Simulation summary

* Sc6AlSn [P4/mmm], cadmium substituting for tin (Cd_{Sn}), 1 out of 4: DFT-r2SCAN substitution energy 1.11 eV
* Ca5Au2 [P-1], strontium substituting for calcium (Sr_{Ca}) (3-fold site), 1 out of 20: PET-OMat-S (machine-learned potential) substitution energy 0.13 eV
* ordered Sn0.1Ge0.2Si0.7 [Imm2], cobalt substituting for silicon (Co_{Si}) (site 4 of 7), 1 out of 35: PET-OMat-S (machine-learned potential) substitution energy 1.33 eV
* HfTiNiSi2 [I-4m2], zirconium substituting for hafnium (Zr_{Hf}), 1 out of 5: DFT-r2SCAN substitution energy -0.36 eV
* LaCuIrGe2 [I-4m2], rhodium substituting for iridium (Rh_{Ir}), 1 out of 5: DFT-HSE06 substitution energy -0.46 eV
* 1T-NbS2, palladium substituting for niobium (Pd_{Nb}), 1 out of 9: PET-OMAD-S (machine-learned potential) (remark: doubtful: it includes the strain energy of another functional's geometry) substitution energy 3.17 eV
* BaMgPdAl [R3m], gallium substituting for aluminum (Ga_{Al}), 1 out of 8: MS-PBEl (remark: doubtful: it includes the strain energy of another functional's geometry) substitution energy -0.30 eV
* Y2HfO5 [C2/c], indium substituting for hafnium (In_{Hf}), 1 out of 4: DFT-PBEsol substitution energy 7.95 eV
* MgFe2 [Fd-3m], Cu substituting for Mg, 1 in 8: AM05 (remark: doubtful: it includes the strain energy of another functional's geometry) substitution energy 0.53 eV
* Cd7S2Se3Te2 [Cm], iodine substituting for tellurium (I_{Te}) (site 1 of 2), 1 out of 6: DFT-HSE06 (remark: doubtful: it includes the strain energy of another functional's geometry) substitution energy 0.79 eV
* La3MnAlS7 [P6_3], gallium substituting for manganese (Ga_{Mn}), 1 out of 4: DFT-PBEsol (remark: not the ground state) substitution energy 0.47 eV
* TiCr2 [Fd-3m], silicon substituting for chromium (Si_{Cr}), 1 out of 16: PET-OMat-S (machine-learned potential) substitution energy -1.32 eV
* Ta3B4 [Immm], selenium substituting for boron (Se_{B}) (9-fold site), 1 out of 20: DFT-PBEsol substitution energy 5.86 eV
* Y4InSnC2 [P-6m2], silicon substituting for indium (Si_{In}), 1 out of 4: DFT-HSE06 (remark: doubtful) substitution energy 0.27 eV
* FrZnAs [P-6m2], Ga substituting for Zn, 1 in 12: DFT-r2SCAN substitution energy 0.69 eV
* hcp Ni [P63/mmc], Pt substituting for Ni, 1 in 36: DFT-PBEsol substitution energy -0.09 eV
* AlB2-type MoB2, gallium substituting for molybdenum (Ga_{Mo}), 1 out of 8: PET-MAD-S 1.6 (machine-learned potential) substitution energy 2.26 eV
* Mn2Ir9Rh [P4/mmm], gold substituting for rhodium (Au_{Rh}), 1 out of 4: DFT-PBEsol substitution energy 1.34 eV
* In2Al4N3P3 [P3m1], germanium substituting for aluminum (Ge_{Al}) (site 4 of 4), 1 out of 12: DFT-PBEsol (remark: doubtful) substitution energy 1.25 eV
* HgSnAs2 [I-42d], germanium substituting for tin (Ge_{Sn}), 1 out of 8: DFT (LDA) (remark: doubtful: it includes the strain energy of another functional's geometry) substitution energy 0.17 eV
* Ga2Te5 [I4/m], tantalum substituting for tellurium (Ta_{Te}) (3-fold site), 1 out of 20: optB88-vdW (remark: doubtful: it includes the strain energy of another functional's geometry) substitution energy 3.24 eV
* MgCN2 [R-3m], Ni substituting for Mg, 1 in 16: DFT-HSE06 substitution energy 2.29 eV
* Ag5InSn [P4/mmm], germanium substituting for tin (Ge_{Sn}), 1 out of 4: DFT-PBEsol (remark: doubtful: it relaxed to a cell whose proportions differ from the given one's by over 8%) substitution energy 0.42 eV
* Ba2MgP2 [Ibam], oxygen substituting for phosphorus (O_{P}), 1 out of 12: DFT-PBEsol (remark: doubtful: it relaxed to a cell whose proportions differ from the given one's by over 8%) substitution energy -1.50 eV